First-principles data

PBEsol on rescaled r2SCAN geometries run on trinickel silicide (#221), carbon interstitial, under 1 bar each of CH4 and H2, if no compound forms (remark: not checked against measurements) finished: common logarithm of the equilibrium C-to-host atom ratio in solid solution at 100 °C = -26.8, common logarithm of the equilibrium C-to-host atom ratio in solid solution at 400 °C = -12.9, common logarithm of the equilibrium C-to-host atom ratio in solid solution at 800 °C = -6.3
DFT-r2SCAN run on InGaZnO4 in a low-density amorphous state at 5.53 g/cm³, O atom (bonded to 1 Ga and 2 Zn; 3.25 Å from the defect) at an O vacancy holding one H (charge -1; as H on metal; the missing O was bonded to 1 In and 2 Ga; nearest metals Ga at 1.6 Å, In at 2.1 Å, Ga at 2.5 Å, Zn at 3.4 Å and In at 3.5 Å) (remark: not checked against measurements; a learned potential made the glass; metals trap two of the electrons, and in HSE06 such forms are almost never as stable as charge +1; includes a lasting rearrangement of the glass; without the cell's charged background, about 0.2 eV higher per unit of positive charge; with the core hole its sign may differ) finished: initial-state ΔBE(O 1s) vs. the O mean in the defect-free film = -0.34 eV, initial-state contribution to the O 1s binding energy shift, referenced to the same atom with no defect present = -0.16 eV
rev-vdW-DF2 run on cyclo[CCHCHCHCHCH]/Mo3Si(110) adsorption system (Si-terminated surface) (remark: this method missed its lab check) finished: E_f (vs. CH4(g), H2(g)) = 6.13 eV
DFT-HSE06 run on diamond cubic elemental silicon (#227), substitutional fluorine atom finished: ZPL (e⁻ capture at q = +1) = 0.68 eV, d_FC (electron capture, initial charge state +1) = 0.13 eV, mean phonon energy ħω for electron capture at q = +1 = 40 meV, lower bound on the HR factor for electron capture at charge +1 = 3.2, classical electron capture barrier for charge state +1 = 0.60 eV, E_em (radiative e⁻ capture, initial charge +1) = 0.55 eV
B2GP-PLYP-D3(BJ)//ωB97X-D3(BJ) run on gas-phase dissociative electron attachment e⁻ + BuPO3H2 → CH2CH2P(O)(OH)2⁻ (rearranged) + C2H5, parent molecule: butylphosphonic acid (remark: not checked against measurements) finished: thermodynamic threshold energy at 0 K = 0.22 eV
DFT-r2SCAN run on amorphous In-Ga-Zn oxide (In:Ga:Zn = 1:3:6), O atom (bonded to 1 Ga and 3 Zn at 1.83 to 2.48 Å), defect-free, quenched sample 1 (remark: such values missed their lab check; a learned potential made the glass) finished: ¹⁷O NMR quadrupolar coupling parameter C_Q = 3.76 MHz, asymmetry η_Q of the quadrupole coupling tensor = 0.61
DD-RSH-CAM run on alpha-trisilicon tetranitride, argon interstitial (remark: the carriers may be the host's own; a lower state may be missing; a charge may not be stable; this method missed its lab check) finished: E(0/2-) - E_VBM = 6.28 eV, E_CBM - E(0/2-) = 0.97 eV
rev-vdW-DF2 run on SiBrI2 adsorbed on Si-terminated tetragonal WSi2(112) (remark: this method missed its lab check) finished: formation energy with HBr(g), SiH4(g), HI(g) and H2(g) as reference species = -3.65 eV
transition-state theory on HSE06-D3(BJ)//r2SCAN+rVV10 with a ωB97M-V cluster correction run on Ge(100)-(2×1), with one H on each dimer atom, etch step (*Ge)2(*GeH)GeH + HCl(g) → (*Ge)2(*GeH)GeCl + H2(g) (HCl replacing H), 1.28 nm² cell (remark: r2SCAN+rVV10 missed its lab check on barriers) finished: log10 of the elementary-step rate per free surface site in s⁻¹ from the gas at p = 1 Torr and T = 25 °C = -14.9, log10 of the elementary-step rate per free surface site in s⁻¹ from the gas at p = 1 Torr and T = 250 °C = -6.8, log10 of the elementary-step rate per free surface site in s⁻¹ from the gas at p = 1 Torr and T = 600 °C = -2.4, log₁₀[k(25 °C)/s⁻¹] for reaction from the adsorbed complex = -8.9, log₁₀[k(250 °C)/s⁻¹] for reaction from the adsorbed complex = 0.4
B2GP-PLYP-D3(BJ)//ωB97X-D3(BJ) run on gaseous CF3OO, name: trifluoromethylperoxyl radical (remark: not checked against measurements) finished: vertical IE = 12.08 eV, first adiabatic ionization energy (cation fragmented but still loosely held together) = 10.31 eV, EA_vert = 1.61 eV, anion vertical detachment energy = 3.12 eV
r2SCAN+rVV10 run on amorphous organosilica (SiCOH) with a quarter of its siloxane linkages replaced by Si-CH2-Si (represented by Si32C16O48H32), reaction Si-O + HCl → Si-Cl + H-O of one molecule with one Si-O bond, at one 1.62 Å bond picked as typical, with the attacked Si bonded to 3 O and 1 C, and the leaving O to 2 Si at an angle of 142° to the bond (remark: this method missed its lab check on reaction energies; the glass is a bond-switching model; the attacked bond doesn't fully break) finished: reaction energy ΔE referenced to the isolated molecule and the bare glass, negative if favorable = 1.46 eV
DFT-HSE06 run on interstitial H near the interface of pseudomorphic Al0.25Ga0.75N on GaN(0001), 0.1 Å into the Al0.25Ga0.75N from interface 2, the N face, (000-1), of GaN against Al0.25Ga0.75N, bonded to 1 Ga + 1 N at charge +1, bonded to 1 Al + 2 Ga at charge -1 (remark: one site in one model; one charge is only metastable; this method missed its lab check; includes rebonding) finished: vertical trap level above E_V of GaN, charge state 0 → +1 = -0.01 eV, reorganization energy in the final charge state, q = 0 → +1 = 3.65 eV, configuration-coordinate difference ΔQ between the +1 and 0 charge states = 8.4 amu^½ Å